First-principles data

| compound | symmetry | system | theory | remark | result |
|---|---|---|---|---|---|
| Ba2AuCu | Fm-3m | (110) surface, 11.0 Å film | DFT (PBEsol) | - | workfunction 2.28 eV |
| (100)-oriented Fe1 La1 P2 Ru1 surface | I4̄m2, #119 | slab thickness = 5.9 Å | hybrid DFT (HSE06) | - | computed energy gap 0.00 eV |
| At1 Po1 Rh1 | C2/m, #12 | nanosheet, thickness 1 layer | rev-vdW-DF2 | - | conduction band minimum below the vacuum level 3.89 eV |
| Co6 Si6 Ta1 | P6/mmm, #191 | - | HISS | - | average DOS within approximately ±0.4 eV of the Fermi level 0.237 states/eV per atom |
| Ba1 Ir1 O6 Pt1 | P312, #149 | - | DFT (r2SCAN) | - | cell volume per atom 15.3 Å3/atom |
| Cd1 K2 S4 Sn1 | I4̄2m, #121 | - | DFT (PBEsol) | - | Debye temperature ΘD from the average sound velocity 223.4 K |
| TaMo4 | I4/mmm | W substituting for Mo (8-fold site), 1 in 20 | DFT (PBEsol) | - | average DOS within approximately ±0.4 eV of the Fermi level 0.483 states/eV per atom |
| full-Heusler CrCo₂Ge | - | point defect Vac_{Co}⁰, calculated in a cell of 32 atoms | DFT (PBEsol) | - | average DOS within approximately ±0.4 eV of the Fermi level 0.771 states/eV per atom; near-EF spin polarization 80.35 %; total spin magnetic moment of the cell 29 Bohr magnetons; maximum spin magnetic moment on a single atom 2.100 Bohr magnetons |
| Al3 Pd4 Zr1 | R3̄m, #166 | - | hybrid DFT (HSE06) | doubtful: it includes the strain energy of another functional's geometry | enthalpy of formation -0.96 eV atom⁻¹ |
| Ba1 Mg1 O8 S2 | R3̄, #148 | - | SevenNet-0+D3(BJ) (machine-learned potential) | - | arithmetic mean of the Voigt and Reuss shear moduli 34.98 GPa; VRH-averaged elastic modulus E 86.81 GPa; elastic stiffness coefficient c11 115.1 GPa; elastic stiffness coefficient c12 32.04 GPa; elastic stiffness coefficient c13 37.86 GPa; elastic stiffness coefficient c33 68.98 GPa |
| (110)-oriented Fe3 Hf4 Mn1 surface | P4/mmm, #123 | slab thickness = 4.4 Å | DFT (PBEsol) | - | nearest-neighbor distance averaged over all atoms 2.503 Å; film thickness (nucleus to nucleus) 2.346 Å; closest atom–atom distance 2.492 Å |
| CaLaFeSnO6 | Pc | - | Hartree-Fock | not the ground state | computed largest eigenvalue gap in the neighborhood of the Fermi level 14.15 eV; computed electronic gap between occupied and empty levels 14.15 eV |